First-principles data

InAs, Sn at the As position, 1E20 defects/cc, defect charge -1, free-carrier scattering off by HSE06 (partly with r2SCAN force constants) + T-matrix and Boltzmann transport (remark: the same calculation in r2SCAN missed its lab check on dopants that give free carriers; the defect's scattering is probably a little low) → drop in κ_lat at T = 300 K 29 %, additional thermal resistivity at 300 K 15 m K/kW